{"compound": "Zn2PI", "space_group": "P3m1", "method": "PET-OMat-S+D3(BJ) (machine-learned potential)", "atomic volume [Å³ per atom]": 25.2}